Computed values

Crystal, Case, Method, Remark, Result
amorphous phase of In-Ga-Zn-O with 1:3:2 cation stoichiometry, "O atom (of a hydroxyl; neighbours Zn at 2.00 Å (which has 4 O), Ga at 2.14 Å (5 O), In at 2.46 Å (6 O); H at 0.970 Å; 0.97 Å from the defect) at interstitial H (charge -1; as a hydroxyl; nearest metals Zn at 2.7 Å, Ga at 2.7 Å, Ga at 2.9 Å, In at 2.9 Å and Ga at 3.2 Å)", LAK on r2SCAN geometries, "such values missed their lab check; a learned potential made the glass; metals trap two of the electrons, and in HSE06 such forms are almost never as stable as charge +1", ¹⁷O quadrupolar coupling constant C_Q -6.67 MHz; quadrupole asymmetry parameter η 0.30
amorphous In-Ga-Zn oxide (In:Ga:Zn = 1:4:1), "O atom (bonded to 3 Ga; 3.95 Å from the defect) at interstitial H (charge +1; as a hydroxyl; nearest metals Zn at 2.4 Å, Ga at 2.6 Å, In at 2.7 Å, Ga at 2.9 Å and Ga at 3.3 Å)", LAK on r2SCAN geometries, such values missed their lab check; a learned potential made the glass, ¹⁷O quadrupolar coupling constant C_Q 6.22 MHz
amorphous In-Ga-Zn oxide (In:Ga:Zn = 2:3:1), "O atom (bonded to 1 In, 1 Ga and 1 Zn; 3.55 Å from the defect) at interstitial H (charge -1; as H on metal; nearest metals Zn at 1.7 Å, Zn at 2.0 Å, In at 2.4 Å, In at 2.8 Å and Ga at 3.6 Å)", r²SCAN, such values missed their lab check; a learned potential made the glass; usually not the lowest form at this charge; includes a lasting rearrangement of the glass, ¹⁷O quadrupolar coupling constant C_Q 4.56 MHz; quadrupole asymmetry parameter η 0.84
"indium gallium oxide (amorphous, 1 In per 2 Ga)", "O atom (bonded to 1 In and 3 Ga at 1.85 to 2.46 Å), melt-quench model no. 5, without defects", LAK on r2SCAN geometries, "such values missed their lab check; a learned potential made the glass; the sign means little, as η is near 1", ¹⁷O quadrupolar coupling constant C_Q -4.02 MHz
"gallium zinc oxide (amorphous, 1 Ga per 1 Zn)", "O atom (bonded to 2 Ga and 1 Zn; 2.83 Å from the defect) at an O vacancy holding one H (charge -1; as H on metal; the missing O was bonded to 1 Ga and 2 Zn; nearest metals Zn at 1.5 Å, Zn at 2.1 Å, Ga at 2.7 Å, Ga at 2.9 Å and Ga at 3.4 Å)", r²SCAN, such values missed their lab check; a learned potential made the glass; metals trap two of the electrons, ¹⁷O quadrupolar coupling constant C_Q 4.34 MHz; quadrupole asymmetry parameter η 0.55
amorphous phase of In-Ga-Zn-O with 1:2:1 cation stoichiometry, "O atom (bonded to 1 In and 3 Zn; 3.52 Å from the defect) at an O vacancy (charge 0; the missing O was bonded to 2 In, 1 Ga and 1 Zn; nearest metals Zn at 1.7 Å, In at 2.1 Å, In at 2.1 Å, Ga at 2.5 Å and In at 3.3 Å)", HSE06 on r2SCAN geometries, such values missed their lab check; a learned potential made the glass, ¹⁷O quadrupolar coupling constant C_Q 2.45 MHz
amorphous phase of In-Ga-Zn-O with 1:3:6 cation stoichiometry, "O atom (bonded to 1 In, 1 Ga and 2 Zn; 3.32 Å from the defect) at an O vacancy (charge 0; the missing O was bonded to 1 Ga and 3 Zn; nearest metals Zn at 1.4 Å, Ga at 1.6 Å, Zn at 2.4 Å, Zn at 2.6 Å and Zn at 3.3 Å)", LAK on r2SCAN geometries, such values missed their lab check; a learned potential made the glass; includes a lasting rearrangement of the glass, ¹⁷O quadrupolar coupling constant C_Q 1.59 MHz
amorphous In-Zn oxide (In:Zn = 1:5), "O atom (of a hydroxyl; neighbours Zn at 1.97 Å (which has 4 O), Zn at 2.13 Å (4 O), In at 2.30 Å (5 O); H at 1.006 Å; 1.01 Å from the defect) at interstitial H (charge -1; as a hydroxyl; nearest metals Zn at 2.3 Å, Zn at 2.3 Å, Zn at 2.5 Å, Zn at 2.5 Å and In at 2.6 Å)", HSE06 on r2SCAN geometries, "such values missed their lab check; a learned potential made the glass; it may ionize in a larger cell; metals trap two of the electrons, and in HSE06 such forms are almost never as stable as charge +1", ¹⁷O quadrupolar coupling constant C_Q -3.46 MHz; quadrupole asymmetry parameter η 0.33